DFT results

WSiO4 (C2/m) / PBEsol / magnetization M 0.00 μB/atom
(NF4)(HF2) (I-4m2) / rev-vdW-DF2 / cell volume per atom 13.2 A^3/atom
Hf3Nb4Pt (P4/mmm) / r2SCAN / cell volume per atom 18.9 A^3/atom
RbMg2Sb2 (I4/mmm) / r2SCAN / cell volume per atom 31.3 A^3/atom